First-principles data

| formula | symmetry | case | theory | remark | result | experiment |
|---|---|---|---|---|---|---|
| bixbyite Dy2O3 | - | point defect Zr(Dy), on the 8a site with 6 O neighbours at a mean 2.28 Å | HSE06 hybrid DFT | less sure for a partly filled d or f shell; a lower state may be missing; a charge may not be stable; the host's gap may be too narrow; this method missed its lab check | (0/-) acceptor level above the valence band 5.40 eV; (0/-) acceptor level below the conduction band 0.07 eV | - |
| amorphous In-Ga-Zn-O (In:Ga:Zn = 5:1:6) | - | In atom (bonded to 7 O; 3.91 Å from the defect) at an O vacancy holding two H (charge +2; as one H on metal and a hydroxyl; the missing O was bonded to 1 In and 3 Zn; nearest metals Zn at 1.8 Å, In at 2.0 Å, Zn at 2.4 Å, Zn at 2.4 Å and In at 3.6 Å) | LAK on r2SCAN geometries | such values missed their lab check, which had only other elements; a learned potential made the glass; includes a lasting rearrangement of the glass | ¹¹⁵In quadrupole coupling C_Q (eQV_zz/h) 182 MHz | - |
| a free-standing (111) film of 5 cation layers cut from polar orthorhombic (Pca21) Hf0.5Zr0.5O2 | - | polar axis c, Hf and Zr in alternate planes, with 6 H2O taken up on each face per 45 Å² cell | r2SCAN+rVV10 | not checked against measurements | layer-averaged bond length for cation layer 1 (layer 1 at the positive polar face) 2.128 Å; layer-averaged bond length for cation layer 2 (layer 1 at the positive polar face) 2.130 Å; layer-averaged bond length for cation layer 3 (layer 1 at the positive polar face) 2.131 Å; layer-averaged bond length for cation layer 4 (layer 1 at the positive polar face) 2.130 Å; layer-averaged bond length for cation layer 5 (layer 1 at the positive polar face) 2.136 Å | - |
| thermal ALD of CuAl2 on Al-terminated θ-CuAl2(001) from [Cu(Me-amd)]2, then Al(CH3)2Cl, then H2 | - | doses: 10 Pa for 2 s then 100 Pa for 10 s then 100 Pa for 10 s, with 5 s purges, Me-amd: N,N'-dimethylacetamidinate | a mean-field microkinetic model on optB88-vdW//rev-vdW-DF2 (worse than guessing on published processes) | this model missed its lab check; growth from the precursor alone may be false; the precursor already loosens a ligand as it lands; the model has no sink for the precursor's carbon, so any that stays limits growth; saturation is unsure, as dense layers rebuild the surface; no growth of CuAl2, with solid C favoured; that may be false, as this functional puts deposition too far uphill; the cycles swing, perhaps falsely, and their mean is taken | net per-cycle Al growth at 200 °C -0.15 atoms/nm²; net per-cycle Cu growth at 200 °C -0.039 atoms/nm² | - |
| gallium–iodine neutral-atom pair in isolation | - | lowest electronic state found | scalar-relativistic r2SCAN | - | highest occupied molecular orbital energy at a separation of 1.3 Å -3.87 eV; highest occupied molecular orbital energy at a separation of 1.4 Å -4.09 eV; highest occupied molecular orbital energy at a separation of 1.5 Å -4.30 eV; highest occupied molecular orbital energy at a separation of 1.6 Å -4.51 eV; highest occupied molecular orbital energy at a separation of 1.8 Å -4.95 eV; highest occupied molecular orbital energy at a separation of 2 Å -5.41 eV | - |
| hexagonal SrZn5 | P6/mmm | - | r2SCAN meta-GGA | - | a-axis length 5.479 Å; lattice parameter c 4.201 Å | a = 5.549, c = 4.283 Å (D2d) |
| the reaction SiC(CH3)(NCH3)2* → Me-amd* + Si* on Ru(10-11) | - | Me-amd: N,N'-dimethylacetamidinate | r2SCAN+rVV10//rev-vdW-DF2 | the same calculation in rev-vdW-DF2 missed its lab check | activation energy from the adsorbed reactant 0.15 eV | - |
| hydroxylated (101) face of α-cristobalite (SiO2) bearing 4.9 Q³ silanols per nm² | - | etch step (*O)3Si(OH) + H2O(g) → (*O)2Si(OH)2 + *OH (H2O breaking the Si-O back bond, with a neighbouring group of the surface as the proton's relay), 1.63 nm² cell | transition-state theory on RPBE//r2SCAN+rVV10 | r2SCAN+rVV10 missed its lab check on barriers; a higher saddle may lie on the way; a lower path may exist | common logarithm of the rate in s⁻¹ per empty site for crossing the barrier from the gas at 1 Torr and 25 °C -37.0; common logarithm of the rate in s⁻¹ per empty site for crossing the barrier from the gas at 1 Torr and 250 °C -20.7; common logarithm of the rate in s⁻¹ per empty site for crossing the barrier from the gas at 1 Torr and 600 °C -11.9; log₁₀ of the surface reaction rate constant k (s⁻¹) from the adsorbed state at 25 °C -31.7; log₁₀ of the surface reaction rate constant k (s⁻¹) from the adsorbed state at 250 °C -13.1; log₁₀ of the surface reaction rate constant k (s⁻¹) from the adsorbed state at 600 °C -3.2 | - |
| a-In-Zn-O (cation ratio In:Zn = 1:3) | - | O atom (bonded to 4 Zn; 3.62 Å from the defect) at interstitial H (charge +1; as a hydroxyl; nearest metals Zn at 2.5 Å, Zn at 2.5 Å, Zn at 2.6 Å, Zn at 2.6 Å and Zn at 2.6 Å) | r2SCAN meta-GGA | not checked against measurements; a learned potential made the glass; includes a lasting rearrangement of the glass; without the cell's charged background, about 0.2 eV higher per unit of positive charge; with the core hole its sign may differ | initial-state ΔBE(O 1s) vs. the O mean in the defect-free film -0.20 eV; defect-induced initial-state shift in the O 1s binding energy of the same atom 0.08 eV | - |
| the gas-phase reaction P(OiPr)3 + H2O → P(OH)(OiPr)2 + iPrOH | - | - | transition-state theory on CCSD(T)//PBE0-D3(BJ) | not checked against measurements; the barrier from the reactants' complex may be much higher | base-10 logarithm of the per-molecule reaction rate in s⁻¹ at 200 °C and p(co-reactant) = 100 Pa -17.4; base-10 logarithm of the per-molecule reaction rate in s⁻¹ at 300 °C and p(co-reactant) = 100 Pa -14.0; base-10 logarithm of the per-molecule reaction rate in s⁻¹ at 400 °C and p(co-reactant) = 100 Pa -11.7 | - |
| gas-phase reaction SeH(SH) → SeH + SH | - | - | r2SCAN-D4//PBE0-D3(BJ) | not checked against measurements | bond-breaking enthalpy at 298 K 233.0 kJ/mol | - |
| OSG (SiCOH) with one methyl group per Si atom (modeled as Si22C22O33H66) | - | reaction Si-CH3 + H2O → Si-OH + CH4 of one molecule with one Si-CH3 bond, at one 1.84 Å bond picked as typical, with the attacked Si bonded to 3 O and 1 C, and the leaving C to 3 H and 1 Si at angles of 109°, 112° and 112° to the bond | transition-state theory on r2SCAN+rVV10 | not checked against measurements; the glass is a bond-switching model; no tunnelling or back reaction | log10(A/s⁻¹) at 900 °C (ZPE term included in A) 12.9 | - |
| Rh(CH2CHCHCH2)Cp adsorbed on Rh(211) | - | - | optB88-vdW//rev-vdW-DF2 | the same calculation in rev-vdW-DF2 missed its lab check | formation energy (against Rh(CH2CHCHCH2)Cp(g)) -3.79 eV; formation energy relative to Rh(s), CH4(g) and H2(g) 7.11 eV | - |
| Mo(110), with half a layer of O in threefold hollows (2×1) | - | surface Mo atom (bonded to 10 Mo, and to Cl and Ti of the adsorbate; 1.1 Å below the adsorbate-free surface's top heavy atom) beside reacted TiCl4 (split into Cl2Ti (on Mo and O) and 2 × Cl (on Mo)), coverage 0.89 per nm² | r2SCAN on r2SCAN+rVV10 geometries | other products may be lower | Bader effective charge of molybdenum in the ground state 0.17 e; q_Bader(Mo) with the core hole (hole charge included) -0.26 e | - |
| elementary step *SiH3F → *SiH2F + *H on the Si/Ti-terminated (131) facet of TiSi2 (C54 structure, a < b < c) | - | - | harmonic transition-state theory on RPBE//rev-vdW-DF2 | - | decadic logarithm of the forward rate coefficient in s⁻¹ at 200 °C 12.7; decadic logarithm of the forward rate coefficient in s⁻¹ at 300 °C 12.8; decadic logarithm of the forward rate coefficient in s⁻¹ at 400 °C 12.9; log10 of the site-normalized backward rate constant in s⁻¹ at unit coverages, 300 °C 8.1; log10 of the reactive uptake coefficient per gas-surface collision at T = 300 °C 0.0 | - |
| heavily lead-doped silicon (Fd-3m, 3.12% of sites substituted, 1.5×10²¹ cm⁻³) | - | periodic array of neutral dopants, at the undoped r2SCAN lattice, no spin-orbit coupling | r2SCAN meta-GGA | not checked against measurements | rms electron–impurity matrix element times supercell volume at momentum transfer 1.15 Å⁻¹, 0.13 eV from the band edge 31 eV Å³ | - |
| cleavage of the SeF5–F bond in gas-phase SeF6 | - | - | r2SCAN-D4//ωB97X-D3(BJ) | not checked against measurements | bond dissociation energy (BDE) at 0 K 3.55 eV | - |
| β-Si3N4(0001) slab terminated by 6.0 NH2 and 6.0 NH per square nanometer of surface | - | N atom (in CH5AlN; bonded to 2 H and Al; accepting 3 H bonds from N) of the adsorbed product of the step N-AlMe2* + NH3 → N-AlMe(NH2)* + CH4 (earlier: AlMe3 monomer binds at N-H and loses Me as CH4), coverage 0.67 per nm² | r2SCAN on r2SCAN+rVV10 geometries | the product may have lower forms | Bader effective charge of nitrogen in the ground state -1.48 e; q_Bader(N) with the core hole (hole charge included) -1.31 e; increase in the adsorbate's Bader electron population with the core hole (an overestimate of the charge transfer) 0.17 | - |
| hexagonal YPd2Al | P63/mmc | r2SCAN structure | LAK + Boltzmann transport with a constant mean free path | the same calculation in r2SCAN missed its lab check; the mean Hall coefficient's sign depends on the scattering that is assumed | initial slope dρ_H/dB of the ordinary Hall resistivity for B ∥ a at 295 K (negative if electron-like) -0.762 ×10⁻¹⁰ m³/C; normal Hall coefficient at 295 K in a weak magnetic field parallel to c (negative for n-type conduction) -0.122 ×10⁻¹⁰ m³/C; low-field ordinary Hall constant at 295 K, averaged over field directions (positive if hole-like) -0.549 ×10⁻¹⁰ m³/C | - |
| Si(111), with one H on each top Si atom | - | O atom (in Cl2HMoO2; bonded to Mo) of reacted MoO2Cl2 (split into Cl2MoO (on H and Si) and O (on Si)), coverage 0.87 per nm² | r2SCAN ΔSCF on r2SCAN+rVV10 geometries | not checked against measurements; other products may be lower | initial-state contribution to the O 1s core-level shift relative to O bonded to Mo in gas-phase MoO2Cl2 -0.68 eV | - |
| 4H-SiC (P63mc) with a substitutional P concentration of 1.0×10²¹/cm³ (2.08% of Si lattice sites) | - | periodic array of neutral dopants, site beside 4 C (quasi-cubic), at the undoped r2SCAN lattice, site symmetry 3m, no spin-orbit coupling | r2SCAN meta-GGA | not checked against measurements; another form is close in energy, and other methods may prefer it | number of conduction electrons per impurity atom 1 | - |
| trigonal W2C | P-31m | point defect Si(C), the lowest of the inequivalent sites | r2SCAN meta-GGA | - | net Bader charge of silicon 0.43 e; magnetic moment on the Si atom 0.0 μ_B; V_rel 11.2 Å³; nearest Si–W separation 2.28 Å | - |
| diamond (C) | - | point defect F(i), charge +1 | HSE06 hybrid DFT | from a small supercell, whose images affect the defect strongly; rough, as an atom is too loosely held to be harmonic | harmonic fluorine–carbon stretch constant for the 2 closest carbon atoms 32.8 eV/Å²; radial force constant per pair for the 3rd to 4th shortest F–C distances 16.8 eV/Å² | - |
| Pd5CdSe | P4/mmm | r2SCAN structure | r2SCAN with spin–orbit coupling | - | ρ₀λ product along a (constant mean free path approximation) 25.5 ×10⁻¹⁶ Ω m²; ρλ along the c axis at constant λ 24.2 ×10⁻¹⁶ Ω m²; ρ·λ (constant-MFP model, with ρ taken as 3/Tr σ) 25.1 ×10⁻¹⁶ Ω m² | - |